First-principles data

compound  case  method  remark  result
amorphous In-Ga-Zn-O (In:Ga:Zn = 3:1:2)  O atom (bonded to 1 In, 1 Ga and 1 Zn; 2.84 Å from the defect) at an O vacancy holding one H (charge -1; as H on metal; the missing O was bonded to 1 In and 2 Zn; nearest metals Zn at 1.8 Å, Zn at 2.0 Å, In at 2.1 Å, In at 3.3 Å and Ga at 3.4 Å)  HSE06 on r2SCAN geometries  such values missed their lab check; a learned potential made the glass; it may ionize in a larger cell; metals trap two of the electrons, and in HSE06 such forms are almost never as stable as charge +1  ¹⁷O QCC (C_Q) 4.40 MHz
a free-standing (101) film of 8 cation layers cut from polar orthorhombic (Pca21) Hf0.5Zr0.5O2  polar axis c, Hf and Zr in alternate planes, with 3 H2O taken up on each face and 1 × (H⁺ taken off on the positive face and H⁺ added on the negative face) per 37 Å² cell  r2SCAN+rVV10  not checked against measurements; sensitive to the arrangement of H  electron potential energy in vacuum outside the positive polar surface minus that outside the negative one 0.00 eV